{"compound": "cubic BAs", "space_group": "F-43m", "system": "-0.8% uniaxial strain along [110]", "method": "mBEEF", "calculated bandgap [eV]": 1.5, "experimental value": "unstrained BAs (zincblende, F-43m): band gap 1.82 eV"}
{"compound": "AlNY3", "space_group": "Pm-3m", "system": "-0.8% equibiaxial strain in (111)", "method": "r2SCAN", "near-Fermi-level density of states (DOS, window half-width ≈ 0.2 eV) [states/eV per atom]": 0.392, "direction-averaged Drude plasma frequency [eV]": 3.247, "ħω_p,ab [eV]": 3.253, "bare c-axis plasma frequency ω_p,c [eV]": 3.236, "bulk resistivity × MFP, directional mean [10⁻¹⁶ Ω m²]": 22.11, "basal-plane resistivity scaling figure of merit (ρ_0λ) [10⁻¹⁶ Ω m²]": 22.06}
{"compound": "HfTaTi3Ir", "space_group": "R3m", "method": "r2SCAN", "volume per atom [Å^3/atom]": 17}
{"compound": "SiTe2", "space_group": "Ibam", "system": "-0.75% biaxial strain in the (001) plane", "method": "vdW-DF3-opt1", "wavenumber of the lowest-lying optical phonon at the Brillouin zone centre (negative if imaginary) [1/cm]": 50.56}
{"compound": "Ni2Si2Ta", "space_group": "Fmmm", "method": "HSEsol", "near-Fermi-level density of states (DOS, window half-width ≈ 0.4 eV) [states/eV per atom]": 0.282, "highest Gamma-point phonon wavenumber of the calculated cell [1/cm]": 568.8}
{"compound": "CdHgS3SeZn2", "space_group": "Pm", "system": "-2.4% equibiaxial strain in (001)", "method": "r2SCAN", "calculated bandgap [eV]": 1.0}
{"compound": "LaY3Sb2Se2", "space_group": "Pm", "system": "-1.5% biaxial strain in the (100) plane", "method": "vdW-DF-cx", "calculated bandgap [eV]": 0.0}
{"compound": "B11 AgTi", "system": "uniaxially strained by +1.6% along [110]", "method": "HISS", "calculated bandgap [eV]": 0.0}